Calculated properties

crystal  symmetry  system  experiment  theory  remark  me* [m₀]
rock-salt CsF  Fm-3m  at 6 GPa  -  DFT (PBEsol)  -  0.54
rorisite (CaFCl)  P4/nmm  (001) in-plane biaxial strain of +3%  -  optB88-vdW  -  0.85
HfNiGe  F-43m  -3.6% equibiaxial strain in (001), other strain components zero  -  LDA (VWN)  doubtful  0.62
Li2CN2  I4/mmm  3 GPa  -  PW91  -  0.73
ordered Ga0.5Al0.5P  P-4m2  (110) in-plane biaxial strain of +1.2%  -  DFT-LDA  -  0.35
InP  -  +1.5% equibiaxial strain in (001), other strain components zero  unstrained InP (F-43m): electron mass = 0.077 m_e (conductivity)  GLLB-SC  -  0.07
rock-salt BaS  Fm-3m  (001) in-plane biaxial strain of +0.5%  -  DFT (PBEsol)  doubtful  0.43
BaCO3  R3m  uniaxial [0001] strain of +3%  -  DFT (PBEsol)  -  0.87
β-NaN3  -  initial space group R-3m  -  r2SCAN meta-GGA  -  1.49
zinc-blende ZnS  F-43m  +3% biaxial strain in the (001) plane, other dimensions held  unstrained ZnS (zincblende, F-43m): electron mass = 0.3 m_e (298 K)  WC  -  0.15
InAlN2  R3m  -1.5% biaxial strain in the (0001) plane  -  r2SCAN+rVV10  -  0.16
cubic BAs  F-43m  +3% biaxial strain in the (001) plane  -  PBE+D3(BJ)  -  0.30
ilmenite MgTiO3  -  -  -  r2SCAN meta-GGA  doubtful  3.81
B3 BeTe  -  +2% axial strain along [111] at fixed cross-section  -  DFT (PBEsol)  -  0.34
Al2PSb  P-4m2  at 2 GPa  -  DFT (PBEsol)  doubtful  0.25
ordered Cs0.75K0.25Cl  Pm-3m  -  -  DFT (PBEsol)  -  0.43